At the r²SCAN+rVV10 level, Al-doped orthorhombic Pbcn HfO2 with 6.25% of cation sites doped and charge-compensating O vacancies on 1.56% of O sites (Hf30Al2O63 SQS supercell, one configuration, matched to the polar phase's (111) plane at +1% biaxial strain, own lowest-energy orientation) (remark: not checked against measurements) shows a shortest edge of the pseudocubic cell of 4.969 Å, a middle edge of the pseudocubic cell of 5.129 Å and a longest edge of the pseudocubic cell of 5.483 Å. According to LDA, Pca2₁ HfO2 (epitaxially strained to the (001) plane of the polar phase at +1% biaxial strain, in its own lowest-energy orientation) (remark: not checked against measurements) has a shortest edge of the pseudocubic cell of 4.947 Å, a middle edge of the pseudocubic cell of 5.027 Å and a longest edge of the pseudocubic cell of 5.234 Å. At the PBEsol level, antipolar orthorhombic ZrO2 (space group Pbca) in which gadolinium substitutes for 3.12% of the cations and fluorine for 1.56% of the anions (zero external stress, random alloy modelled by one Zr31GdO63F SQS) (remark: not checked against measurements) shows a shortest edge of the pseudocubic cell of 5.034 Å, a middle edge of the pseudocubic cell of 5.087 Å and a longest edge of the pseudocubic cell of 5.257 Å. At the r²SCAN+rVV10 level, Hf0.5Zr0.5O2 in the monoclinic P21/c phase with cation-site fractions of 12.5% Al and 6.25% Si and a compensating O-site vacancy fraction of 3.12% (zero external stress, random alloy modelled by one Hf13Zr13Al4Si2O62 SQS) (remark: not checked against measurements) shows a shortest edge of the pseudocubic cell of 5.069 Å, a middle edge of the pseudocubic cell of 5.108 Å and a longest edge of the pseudocubic cell of 5.320 Å. At the r²SCAN+rVV10 level, tetragonal (P42/nmc) ZrO2 with N on 3.12% of the anion sites and compensating vacancies on 1.56% of the O sites (clamped to the polar phase's (111) plane at 0% biaxial strain, in its own lowest orientation, Zr32O61N2 cell) (remark: not checked against measurements) shows a shortest edge of the pseudocubic cell of 5.092 Å, a middle edge of the pseudocubic cell of 5.094 Å and a longest edge of the pseudocubic cell of 5.189 Å. According to r²SCAN, Ca-substituted polar orthorhombic HfO2 with Ca on 3.12% of cation sites and 1.56% of the O sites vacant to compensate it (Hf31CaO63 SQS supercell, one configuration, matched to the polar phase's (111) plane at +2% biaxial strain, own lowest-energy orientation) (remark: not checked against measurements) has a shortest edge of the pseudocubic cell of 5.076 Å, a middle edge of the pseudocubic cell of 5.109 Å and a longest edge of the pseudocubic cell of 5.300 Å. At the LDA level, tetragonal (P42/nmc) Hf0.5Zr0.5O2 with Si on 6.25% of the cation sites (clamped to the polar phase's (111) plane at -3% biaxial strain, in its own lowest orientation, one quasi-random Hf15Zr15Si2O64 cell) (remark: not checked against measurements; the tetragonal cell is distorted, and is tetragonal only on average) shows a shortest edge of the pseudocubic cell of 4.998 Å, a middle edge of the pseudocubic cell of 5.042 Å and a longest edge of the pseudocubic cell of 5.155 Å. At the r²SCAN+rVV10 level, Ca-substituted polar orthorhombic ZrO2 with Ca on 3.12% of cation sites and 1.56% of the O sites vacant to compensate it (Zr31CaO63 SQS supercell, one configuration, matched to the polar phase's (111) plane at 0% biaxial strain, own lowest-energy orientation) (remark: not checked against measurements) shows a shortest edge of the pseudocubic cell of 5.067 Å, a middle edge of the pseudocubic cell of 5.102 Å and a longest edge of the pseudocubic cell of 5.273 Å. At the PBEsol level, (Sc, V)-codoped t-ZrO2 (P42/nmc) with dopants on 9.38% and 9.38% of cation sites, respectively (zero external stress, random alloy modelled by one Zr26Sc3V3O64 SQS) (remark: not checked against measurements) shows a shortest edge of the pseudocubic cell of 5.039 Å, a middle edge of the pseudocubic cell of 5.082 Å and a longest edge of the pseudocubic cell of 5.184 Å. According to LDA, HfO2 with the monoclinic P21/c structure and 25% cationic substitution by Ti (zero external stress, random alloy modelled by one Hf24Ti8O64 SQS) (remark: not checked against measurements) has a shortest edge of the pseudocubic cell of 4.971 Å, a middle edge of the pseudocubic cell of 5.072 Å and a longest edge of the pseudocubic cell of 5.163 Å. According to PBEsol, the nonpolar orthorhombic Pbcn polymorph of HfO2 in which Nb occupies 3.12% of the metal positions and N occupies 1.56% of the anion positions (zero external stress, random alloy modelled by one Hf31NbO63N SQS) (remark: not checked against measurements) has a shortest edge of the pseudocubic cell of 4.901 Å, a middle edge of the pseudocubic cell of 5.195 Å and a longest edge of the pseudocubic cell of 5.716 Å. According to PBEsol, monoclinic (P21/c) ZrO2 with Nd on 6.25% of the cation sites and compensating vacancies on 1.56% of the O sites (clamped to the polar phase's (001) plane at +2% biaxial strain, in its own lowest orientation, one quasi-random Zr30Nd2O63 cell) (remark: not checked against measurements) has a shortest edge of the pseudocubic cell of 5.175 Å, a middle edge of the pseudocubic cell of 5.176 Å and a longest edge of the pseudocubic cell of 5.385 Å. At the r²SCAN level, the tetragonal (P42/nmc) phase of HfO2 doped with Sb on 18.8% of cation sites, with 4.69% of the O sites vacant for charge compensation (zero external stress, random alloy modelled by one Hf26Sb6O61 SQS) (remark: not checked against measurements; the tetragonal cell is distorted, and is tetragonal only on average) shows a shortest edge of the pseudocubic cell of 5.128 Å, a middle edge of the pseudocubic cell of 5.133 Å and a longest edge of the pseudocubic cell of 5.232 Å. According to PBEsol, tetragonal (P42/nmc) ZrO2 with Sc on 3.12% of the cation sites and V on 3.12% of the cation sites (stress-free, one quasi-random Zr30ScVO64 cell) (remark: not checked against measurements) has a shortest edge of the pseudocubic cell of 5.068 Å, a middle edge of the pseudocubic cell of 5.069 Å and a longest edge of the pseudocubic cell of 5.168 Å. According to r²SCAN, (Y, Nb)-codoped t-ZrO2 (P42/nmc) with dopants on 6.25% and 6.25% of cation sites, respectively (zero external stress, random alloy modelled by one Zr28Y2Nb2O64 SQS) (remark: not checked against measurements) has a shortest edge of the pseudocubic cell of 5.100 Å, a middle edge of the pseudocubic cell of 5.112 Å and a longest edge of the pseudocubic cell of 5.231 Å. At the PBEsol level, antipolar orthorhombic (Pbca) ZrO2 with La on 6.25% of the cation sites and compensating vacancies on 1.56% of the O sites, with the dopants filling adjacent cation planes in turn, normal to the polar phase's c axis (no external stress, supercell composition Zr30La2O63) (remark: not checked against measurements) shows a shortest edge of the pseudocubic cell of 5.057 Å, a middle edge of the pseudocubic cell of 5.108 Å and a longest edge of the pseudocubic cell of 5.267 Å. At the r²SCAN level, Pca2₁ HfO2 with 6.25% Ti on the cation sites (Hf30Ti2O64 SQS supercell, one configuration, matched to the polar phase's (111) plane at -3% biaxial strain, own lowest-energy orientation) (remark: not checked against measurements) shows a shortest edge of the pseudocubic cell of 4.968 Å, a middle edge of the pseudocubic cell of 4.987 Å and a longest edge of the pseudocubic cell of 5.168 Å. According to PBEsol, monoclinic (P21/c) HfO2 with Y on 12.5% of the cation sites, Ge on 6.25% of the cation sites and compensating vacancies on 3.12% of the O sites (stress-free, one quasi-random Hf26Y4Ge2O62 cell) (remark: not checked against measurements) has a shortest edge of the pseudocubic cell of 5.151 Å, a middle edge of the pseudocubic cell of 5.175 Å and a longest edge of the pseudocubic cell of 5.281 Å. At the r²SCAN+rVV10 level, Be-doped monoclinic ZrO2 (P21/c) with Be on 3.12% of cation sites and charge-compensating vacancies on 1.56% of O sites (Zr31BeO63 SQS supercell, one configuration, matched to the polar phase's (001) plane at +2% biaxial strain, own lowest-energy orientation) (remark: not checked against measurements) shows a shortest edge of the pseudocubic cell of 5.132 Å, a middle edge of the pseudocubic cell of 5.179 Å and a longest edge of the pseudocubic cell of 5.375 Å. At the LDA level, Hf0.5Zr0.5O2 with the monoclinic P21/c structure and 6.25% cationic substitution by Ti (Hf15Zr15Ti2O64 SQS supercell, one configuration, matched to the polar phase's (001) plane at +2% biaxial strain, own lowest-energy orientation) (remark: not checked against measurements) shows a shortest edge of the pseudocubic cell of 5.072 Å, a middle edge of the pseudocubic cell of 5.076 Å and a longest edge of the pseudocubic cell of 5.289 Å. According to r²SCAN+rVV10, Sr-substituted polar orthorhombic HfO2 with Sr on 3.12% of cation sites and 1.56% of the O sites vacant to compensate it (Hf31SrO63 SQS supercell, one configuration, matched to the polar phase's (111) plane at -2% biaxial strain, own lowest-energy orientation) (remark: not checked against measurements) has a shortest edge of the pseudocubic cell of 4.986 Å, a middle edge of the pseudocubic cell of 5.031 Å and a longest edge of the pseudocubic cell of 5.198 Å. At the HSE06 level, (Gd, Nb)-codoped t-HfO2 (P42/nmc) with dopants on 12.5% and 12.5% of cation sites, respectively (zero external stress, random alloy modelled by one Hf24Gd4Nb4O64 SQS) (remark: not checked against measurements; the tetragonal cell is distorted, and is tetragonal only on average) shows a shortest edge of the pseudocubic cell of 5.108 Å, a middle edge of the pseudocubic cell of 5.123 Å and a longest edge of the pseudocubic cell of 5.198 Å. According to PBEsol, Sc-substituted polar orthorhombic Hf0.5Zr0.5O2 with Sc on 6.25% of cation sites and 1.56% of the O sites vacant to compensate it (Hf15Zr15Sc2O63 SQS supercell, one configuration, matched to the polar phase's (111) plane at +3% biaxial strain, own lowest-energy orientation) (remark: not checked against measurements) has a shortest edge of the pseudocubic cell of 5.094 Å, a middle edge of the pseudocubic cell of 5.115 Å and a longest edge of the pseudocubic cell of 5.296 Å. According to LDA, HfO2 with the monoclinic P21/c structure and 9.38% cationic substitution by Ce (zero external stress, random alloy modelled by one Hf29Ce3O64 SQS) has a shortest edge of the pseudocubic cell of 5.098 Å, a middle edge of the pseudocubic cell of 5.172 Å and a longest edge of the pseudocubic cell of 5.252 Å.